Relaxed structures from a DFT study of the Cd vacancy at the Te core of the 30° Shockley partial in CdTe (F-43m)

They can include metastable forms and reference structures, such as a clean host or a free molecule. Learned potentials proposed many of the starting structures, and made any amorphous part.

The defect in the dipole's cell (Cd287Te288, charge -1), relaxed in r2SCAN:
575
Lattice="24.8616 -22.7179 1.0841 23.4425 22.7179 -1.3517 0 0 18.5481" pbc="T T T"
Te 14.41 10.834 -0.656
Cd 33.186 11.881 -0.68
Te 30.527 10.889 -0.559
Te 19.822 7.052 -0.48
Te 27.893 7.084 -0.454
Cd 30.547 8.061 -0.532
Te 22.487 10.845 -0.487
Cd 17.095 11.765 -0.546
Cd 25.161 11.803 -0.492
Te 17.126 14.627 -0.548
Te 25.187 14.645 -0.472
Cd 19.817 15.557 -0.473
Cd 27.864 15.619 -0.522
Cd 27.958 4.251 -0.355
Cd 22.492 7.997 -0.444
Te 19.884 18.409 -0.394
Te 27.934 18.455 -0.445
Cd 22.578 19.37 -0.376
Te 30.875 -0.515 -0.124
Cd 25.508 0.463 -0.127
Cd 33.488 0.508 -0.125
Te 28.42 -4.273 0.074
Te 20.35 -4.25 0.139
Cd 31.1 -3.357 0.114
Cd 23.01 -3.312 0.068
Te 33.915 -8.045 0.247
Te 36.621 -4.214 0.209
Te 17.758 -8.023 0.344
Cd 36.601 -7.099 0.33
Cd 15.012 -3.186 0.307
Cd 12.374 -6.954 0.55
Te 12.309 -4.135 0.566
Cd 39.332 -3.387 0.606
Te 9.735 -8.018 0.712
Cd 7.176 -3.27 0.808
Te 7.447 -0.441 0.823
Te 39.597 -0.506 0.904
Te 47.589 -0.503 0.864
Cd 44.943 0.471 0.917
Cd 4.767 0.476 1.013
Te 4.929 3.312 1.31
Cd 7.661 4.208 1.299
Cd 39.959 4.38 1.321
Te 7.68 7.07 1.441
Te 39.935 7.184 1.405
Cd 37.237 0.756 1.572
Te 37.259 3.513 1.635
Cd 10.382 7.986 1.589
Cd 34.541 8.139 1.62
Te 34.533 10.952 1.632
Te 13.141 3.204 1.683
Te 15.774 7.049 1.749
Cd 13.075 11.79 1.654
Cd 15.797 4.182 1.803
Te 31.905 7.117 1.783
Cd 18.453 7.981 1.827
Te 18.453 10.839 1.778
Te 26.508 10.86 1.825
Cd 21.133 11.779 1.828
Cd 29.175 11.83 1.764
Te 21.166 14.629 1.843
Te 29.181 14.661 1.795
Cd 23.849 15.586 1.849
Cd 31.938 4.293 1.869
Te 23.862 7.07 1.881
Cd 26.528 8.023 1.861
Te 23.921 18.429 1.928
Cd 26.607 19.412 1.881
Te 21.26 3.294 1.95
Te 29.313 3.288 1.97
Cd 23.926 4.228 1.977
Te 18.775 -0.47 2.177
Te 26.866 -0.497 2.199
Te 34.874 -0.507 2.205
Cd 13.668 0.357 2.152
Cd 21.433 0.459 2.161
Cd 29.516 0.461 2.179
Cd 24.417 -18.448 2.441
Te 24.374 -4.259 2.392
Te 32.495 -4.275 2.447
Cd 18.967 -3.284 2.438
Cd 27.046 -3.332 2.381
Te 21.728 -19.418 2.51
Te 24.481 -15.611 2.528
Cd 27.171 -14.664 2.507
Te 27.183 -11.822 2.529
Cd 29.875 -10.901 2.549
Te 21.778 -8.026 2.545
Te 29.854 -8.05 2.502
Cd 24.453 -7.092 2.491
Cd 35.186 -3.378 2.493
Cd 19.18 -14.608 2.621
Te 35.25 -11.865 2.641
Cd 21.826 -10.854 2.57
Cd 32.542 -7.138 2.561
Te 16.319 -4.256 2.596
Te 19.145 -11.789 2.665
Te 37.948 -8.054 2.664
Cd 16.399 -7.069 2.657
Cd 13.759 -10.796 2.818
Te 13.714 -7.978 2.848
Cd 40.645 -7.156 2.853
Te 40.703 -4.288 2.924
Cd 8.406 -7.075 3.042
Cd 43.417 -3.368 3.012
Cd 11.101 -3.247 3.014
Te 8.433 -4.254 3.13
Te 43.601 -0.518 3.225
Cd 8.607 0.546 3.246
Cd 40.986 0.511 3.23
Te 3.357 -0.465 3.328
Te 11.208 -0.459 3.396
Cd 0.692 0.473 3.419
Te 41.197 3.317 3.619
Te 8.967 3.348 3.674
Cd 38.587 8.146 3.724
Cd 11.734 4.192 3.915
Te 11.71 7.055 3.933
Te 35.907 7.219 3.927
Cd 35.861 4.421 3.964
Te 14.413 10.832 3.987
Cd 33.176 11.874 3.96
Cd 14.41 7.957 4.064
Cd 30.543 8.056 4.103
Te 30.52 10.883 4.078
Cd 17.097 11.764 4.093
Cd 25.158 11.8 4.146
Te 17.131 14.626 4.089
Cd 27.85 15.612 4.12
Te 17.22 3.292 4.17
Te 33.292 3.319 4.193
Te 19.822 7.073 4.164
Te 27.888 7.08 4.181
Cd 22.498 8.004 4.195
Te 22.483 10.849 4.151
Te 25.175 14.64 4.168
Cd 19.822 15.559 4.162
Te 19.895 18.412 4.241
Te 27.897 18.446 4.2
Te 25.299 3.289 4.307
Cd 19.889 4.227 4.261
Cd 27.952 4.246 4.28
Cd 22.591 19.378 4.252
Te 22.825 -0.48 4.492
Te 30.875 -0.515 4.51
Cd 25.484 0.457 4.494
Cd 33.488 0.511 4.51
Te 14.922 -0.479 4.628
Cd 17.559 0.485 4.562
Te 25.747 -19.409 4.745
Cd 28.451 -18.462 4.719
Te 28.42 -4.274 4.708
Cd 31.1 -3.355 4.749
Cd 22.997 -3.308 4.695
Cd 20.44 -18.434 4.837
Te 28.51 -15.617 4.815
Cd 31.215 -14.7 4.847
Cd 25.841 -10.879 4.847
Te 25.808 -8.04 4.81
Cd 28.49 -7.118 4.814
Te 20.333 -4.247 4.754
Te 36.62 -4.218 4.847
Te 20.478 -15.604 4.928
Cd 23.162 -14.652 4.852
Te 23.159 -11.818 4.882
Te 31.223 -11.843 4.869
Te 33.916 -8.059 4.89
Cd 20.416 -7.072 4.856
Cd 15.018 -3.276 4.94
Cd 33.921 -10.93 4.966
Cd 17.796 -10.836 4.986
Te 17.745 -8.017 4.976
Cd 36.598 -7.103 4.968
Te 15.11 -11.757 5.123
Cd 12.415 -7.081 5.224
Cd 39.33 -3.389 5.243
Te 12.381 -4.273 5.316
Te 9.734 -8.028 5.353
Cd 7.133 -3.285 5.463
Te 39.592 -0.508 5.538
Te 47.632 -0.495 5.466
Cd 44.977 0.466 5.539
Te 7.265 -0.452 5.565
Cd 4.623 0.495 5.704
Cd 12.488 0.329 5.926
Cd 39.959 4.379 5.948
Te 4.9 3.325 5.967
Cd 7.626 4.246 6.008
Te 39.932 7.183 6.02
Te 7.672 7.096 6.104
Cd 37.232 0.756 6.202
Te 13.035 3.177 6.246
Te 37.258 3.513 6.269
Cd 10.398 7.941 6.286
Cd 34.54 8.128 6.256
Te 34.535 10.939 6.265
Cd 13.068 11.784 6.295
Te 15.741 6.968 6.392
Te 31.903 7.11 6.417
Te 18.435 10.809 6.417
Cd 29.171 11.823 6.403
Te 29.173 14.652 6.432
Cd 15.755 4.071 6.471
Cd 31.937 4.288 6.504
Te 23.863 7.073 6.519
Cd 18.41 7.944 6.473
Cd 26.53 8.021 6.499
Te 26.504 10.857 6.463
Cd 21.114 11.76 6.467
Te 21.151 14.613 6.481
Cd 23.832 15.575 6.489
Cd 26.583 19.396 6.532
Te 21.271 3.296 6.597
Te 29.311 3.285 6.604
Cd 23.935 4.233 6.619
Te 23.898 18.419 6.57
Te 26.859 -0.498 6.82
Te 34.87 -0.508 6.84
Cd 21.509 0.466 6.827
Cd 29.51 0.457 6.81
Te 18.865 -0.477 6.897
Te 24.37 -4.258 7.015
Cd 27.043 -3.333 7.012
Te 21.735 -19.42 7.144
Cd 24.424 -18.453 7.07
Cd 27.176 -14.672 7.135
Te 29.852 -8.053 7.138
Cd 24.449 -7.092 7.121
Te 32.492 -4.274 7.083
Cd 35.184 -3.378 7.13
Cd 18.981 -3.304 7.076
Te 24.484 -15.615 7.162
Te 27.182 -11.827 7.164
Cd 21.824 -10.854 7.2
Cd 29.873 -10.905 7.183
Te 21.774 -8.026 7.17
Cd 32.538 -7.136 7.194
Cd 19.178 -14.61 7.253
Te 35.253 -11.898 7.295
Te 19.143 -11.791 7.292
Te 37.946 -8.06 7.302
Cd 16.411 -7.058 7.306
Te 16.333 -4.249 7.271
Cd 13.771 -10.838 7.468
Te 13.747 -8.027 7.531
Cd 40.644 -7.16 7.489
Te 40.702 -4.292 7.559
Cd 43.415 -3.367 7.642
Cd 11.074 -3.225 7.643
Cd 8.4 -7.089 7.684
Te 8.419 -4.271 7.769
Te 43.603 -0.515 7.84
Cd 8.645 0.434 7.891
Cd 40.988 0.516 7.857
Te 3.299 -0.48 8.022
Cd 0.646 0.475 8.076
Te 11.214 -0.512 8.236
Te 8.939 3.273 8.331
Te 41.192 3.322 8.253
Cd 38.596 8.1 8.358
Cd 11.724 3.979 8.623
Cd 35.858 4.41 8.601
Te 11.72 6.907 8.594
Te 35.906 7.207 8.563
Te 14.401 10.801 8.619
Cd 33.183 11.856 8.595
Cd 14.383 7.923 8.697
Cd 30.546 8.049 8.739
Te 30.522 10.875 8.713
Cd 17.082 11.746 8.729
Te 17.119 14.61 8.726
Te 17.189 3.231 8.823
Te 33.287 3.312 8.83
Te 19.809 7.049 8.797
Te 27.891 7.078 8.817
Cd 22.482 7.991 8.83
Te 22.474 10.837 8.787
Cd 25.148 11.793 8.781
Te 25.167 14.634 8.804
Cd 19.807 15.549 8.798
Cd 27.842 15.605 8.756
Te 27.893 18.439 8.843
Te 25.31 3.289 8.945
Cd 19.845 4.196 8.893
Cd 27.961 4.246 8.917
Te 19.873 18.402 8.877
Cd 22.565 19.369 8.89
Te 30.868 -0.517 9.145
Cd 25.523 0.46 9.138
Cd 33.482 0.504 9.146
Te 14.8 -0.511 9.198
Te 22.872 -0.484 9.151
Cd 17.42 0.375 9.217
Te 28.414 -4.275 9.342
Cd 23.018 -3.315 9.333
Te 25.728 -19.409 9.391
Cd 28.428 -18.454 9.372
Te 25.802 -8.039 9.443
Cd 28.485 -7.12 9.449
Te 20.361 -4.26 9.388
Cd 31.094 -3.358 9.386
Cd 20.438 -18.433 9.468
Te 28.497 -15.61 9.459
Cd 23.16 -14.651 9.483
Cd 31.198 -14.686 9.506
Te 23.153 -11.816 9.517
Te 31.218 -11.832 9.512
Cd 25.837 -10.879 9.48
Te 33.914 -8.05 9.524
Cd 20.431 -7.083 9.496
Te 36.622 -4.215 9.483
Te 20.475 -15.603 9.562
Cd 33.916 -10.917 9.594
Cd 17.805 -10.846 9.622
Te 17.762 -8.029 9.613
Cd 36.599 -7.1 9.604
Cd 15.046 -3.234 9.648
Te 15.133 -11.807 9.755
Cd 12.409 -7.069 9.871
Cd 39.333 -3.386 9.878
Te 9.737 -8.047 9.986
Te 12.384 -4.271 9.958
Cd 7.133 -3.294 10.105
Te 47.58 -0.502 10.105
Te 39.6 -0.506 10.172
Cd 44.935 0.471 10.175
Te 7.273 -0.464 10.258
Cd 4.629 0.491 10.364
Te 4.891 3.321 10.609
Cd 39.959 4.376 10.591
Cd 7.624 4.223 10.657
Te 7.668 7.079 10.739
Te 39.931 7.18 10.674
Cd 37.236 0.751 10.838
Te 37.257 3.509 10.907
Cd 10.389 7.949 10.87
Cd 34.538 8.113 10.894
Te 34.534 10.923 10.904
Cd 13.068 11.78 10.924
Te 13.104 3.094 11.013
Te 15.753 7.003 11.03
Cd 29.166 11.805 11.036
Cd 15.762 4.127 11.12
Cd 31.938 4.282 11.143
Te 31.9 7.103 11.056
Cd 18.427 7.954 11.11
Cd 26.527 8.014 11.134
Te 18.437 10.816 11.053
Te 26.497 10.849 11.097
Cd 21.116 11.762 11.103
Te 21.146 14.614 11.117
Te 29.161 14.633 11.066
Cd 23.826 15.572 11.124
Te 21.271 3.299 11.223
Te 29.311 3.283 11.245
Te 23.86 7.07 11.152
Te 23.879 18.415 11.204
Cd 26.559 19.394 11.162
Cd 23.935 4.231 11.25
Te 18.898 -0.499 11.5
Te 26.867 -0.498 11.475
Te 34.871 -0.508 11.475
Cd 21.527 0.476 11.463
Cd 29.517 0.455 11.453
Cd 24.408 -18.445 11.712
Te 24.374 -4.259 11.663
Te 32.491 -4.274 11.719
Cd 19.029 -3.315 11.719
Cd 27.046 -3.333 11.653
Cd 13.913 0.345 11.698
Te 21.72 -19.418 11.782
Te 24.476 -15.608 11.799
Cd 27.166 -14.661 11.778
Te 27.177 -11.819 11.801
Cd 21.823 -10.855 11.841
Cd 29.871 -10.901 11.829
Te 21.777 -8.028 11.818
Te 29.849 -8.049 11.776
Cd 24.451 -7.094 11.762
Cd 32.537 -7.137 11.832
Cd 35.183 -3.379 11.765
Cd 19.177 -14.613 11.89
Te 35.25 -11.894 11.915
Te 19.143 -11.794 11.937
Te 37.944 -8.063 11.936
Te 16.391 -4.285 11.904
Cd 16.428 -7.095 11.953
Cd 13.785 -10.906 12.089
Te 13.778 -8.1 12.123
Cd 40.641 -7.162 12.125
Te 40.699 -4.293 12.196
Cd 8.392 -7.133 12.313
Cd 43.411 -3.369 12.284
Te 8.398 -4.316 12.409
Cd 11.097 -3.439 12.357
Te 43.6 -0.517 12.491
Cd 40.985 0.511 12.502
Te 3.236 -0.481 12.643
Cd 8.47 0.499 12.643
Cd 0.592 0.484 12.702
Te 41.19 3.318 12.895
Te 11.058 -0.631 13.05
Te 9.007 3.288 12.957
Cd 38.593 8.118 13.01
Cd 35.862 4.411 13.24
Te 11.712 7.005 13.208
Te 35.907 7.208 13.205
Cd 33.175 11.841 13.233
Cd 11.825 4.126 13.339
Cd 14.395 7.953 13.339
Te 14.407 10.828 13.256
Te 19.823 7.063 13.434
Cd 30.542 8.043 13.379
Te 22.477 10.841 13.424
Te 30.515 10.868 13.351
Cd 17.091 11.759 13.367
Cd 25.152 11.788 13.419
Te 17.124 14.622 13.363
Te 25.158 14.627 13.44
Cd 19.814 15.555 13.438
Cd 27.833 15.584 13.391
Te 17.221 3.261 13.451
Te 33.291 3.314 13.47
Cd 19.869 4.212 13.527
Te 27.886 7.076 13.455
Cd 22.495 7.997 13.468
Te 19.88 18.408 13.518
Te 27.857 18.415 13.469
Cd 22.573 19.375 13.535
Te 25.303 3.289 13.582
Cd 27.956 4.243 13.556
Te 22.857 -0.481 13.805
Te 30.875 -0.514 13.787
Cd 17.495 0.402 13.785
Cd 25.509 0.459 13.784
Cd 33.489 0.507 13.785
Te 25.718 -19.404 14.027
Cd 28.419 -18.444 14.008
Te 28.417 -4.271 13.983
Cd 31.097 -3.355 14.023
Cd 23.017 -3.311 13.979
Cd 20.433 -18.433 14.11
Te 28.497 -15.602 14.095
Cd 31.21 -14.701 14.149
Cd 23.156 -14.65 14.125
Te 31.22 -11.844 14.149
Cd 25.836 -10.877 14.121
Te 25.804 -8.038 14.085
Cd 20.431 -7.077 14.142
Cd 28.486 -7.115 14.088
Te 20.361 -4.255 14.057
Te 36.619 -4.218 14.118
Te 20.473 -15.603 14.202
Te 23.153 -11.815 14.158
Cd 33.918 -10.93 14.228
Te 33.914 -8.059 14.158
Cd 36.597 -7.103 14.238
Cd 15.104 -3.159 14.186
Te 14.879 -0.387 14.193
Cd 17.801 -10.853 14.267
Te 17.766 -8.036 14.271
Te 15.121 -11.788 14.425
Cd 12.448 -7.238 14.471
Te 12.547 -4.444 14.523
Cd 39.329 -3.389 14.516
Te 9.736 -8.064 14.621
Cd 7.087 -3.332 14.723
Te 39.596 -0.508 14.814
Te 47.596 -0.497 14.768
Cd 44.947 0.467 14.823
Te 7.073 -0.502 14.877
Cd 4.475 0.541 14.994
Te 4.901 3.34 15.238
Cd 39.958 4.377 15.231
Cd 7.67 4.188 15.285
Te 39.933 7.181 15.316
Te 7.68 7.053 15.381
Cd 37.236 0.755 15.481
Te 37.257 3.512 15.548
Cd 10.395 7.951 15.529
Cd 34.54 8.124 15.533
Te 34.537 10.935 15.547
Te 13.128 3.03 15.559
Cd 13.067 11.788 15.562
Cd 15.693 4.13 15.707
Te 15.768 7.017 15.657
Te 31.903 7.11 15.696
Cd 18.436 7.967 15.744
Te 18.446 10.828 15.691
Te 26.507 10.859 15.736
Cd 21.125 11.77 15.742
Cd 29.175 11.823 15.676
Te 29.181 14.653 15.699
Cd 31.938 4.287 15.781
Te 23.866 7.073 15.792
Cd 26.532 8.022 15.774
Te 21.155 14.62 15.756
Cd 23.836 15.576 15.766
Te 23.896 18.419 15.846
Cd 26.58 19.389 15.808
Te 11.328 -0.541 15.859
Te 21.271 3.298 15.865
Te 29.312 3.286 15.882
Cd 23.932 4.233 15.891
Te 26.867 -0.496 16.114
Te 34.872 -0.508 16.116
Cd 21.485 0.468 16.114
Cd 29.517 0.458 16.092
Te 18.847 -0.472 16.17
Te 24.377 -4.258 16.305
Cd 27.048 -3.331 16.294
Te 21.72 -19.419 16.421
Cd 24.405 -18.444 16.351
Te 24.475 -15.608 16.438
Cd 27.166 -14.665 16.417
Te 27.179 -11.821 16.439
Te 29.851 -8.047 16.412
Cd 24.453 -7.092 16.403
Te 32.493 -4.273 16.356
Cd 35.185 -3.379 16.403
Cd 18.989 -3.288 16.367
Cd 19.179 -14.614 16.533
Cd 21.825 -10.854 16.482
Cd 29.87 -10.898 16.458
Te 21.78 -8.027 16.461
Cd 32.539 -7.135 16.464
Te 16.348 -4.247 16.534
Te 35.25 -11.889 16.559
Te 19.146 -11.796 16.578
Te 37.945 -8.055 16.573
Cd 16.411 -7.05 16.579
Cd 11.103 -3.283 16.665
Cd 13.777 -10.853 16.765
Te 13.757 -8.043 16.835
Cd 40.643 -7.158 16.762
Te 40.7 -4.29 16.834
Cd 8.409 -7.089 16.944
Cd 43.412 -3.367 16.923
Cd 8.807 0.414 16.936
Te 8.441 -4.268 17.006
Te 43.599 -0.516 17.133
Cd 40.984 0.513 17.139
Te 3.261 -0.488 17.329
Cd 0.616 0.484 17.375
Te 41.191 3.319 17.534
Te 9.06 3.219 17.576
Cd 38.593 8.12 17.648
Cd 11.85 4.099 17.773
Te 35.907 7.214 17.843
Cd 35.86 4.416 17.879
Te 11.729 6.988 17.857
Cd 14.404 7.96 17.955
Te 17.185 3.265 18.06
Te 33.29 3.316 18.107
Te 25.306 3.293 18.22
Cd 19.846 4.194 18.161
Te 14.638 -0.499 18.263
Te 22.856 -0.483 18.436
Cd 17.273 0.411 18.401
Cd 28.43 -18.451 18.645
Te 25.727 -19.403 18.661
Cd 20.435 -18.433 18.75
Te 28.498 -15.607 18.733
Te 25.807 -8.039 18.723
Cd 28.49 -7.117 18.726
Te 20.476 -15.604 18.843
Cd 23.16 -14.65 18.765
Cd 31.203 -14.687 18.764
Te 23.157 -11.816 18.797
Te 31.219 -11.834 18.779
Cd 25.839 -10.878 18.759
Cd 20.425 -7.072 18.779
Cd 33.915 -10.911 18.859
Cd 17.804 -10.839 18.901
Te 15.128 -11.785 19.067
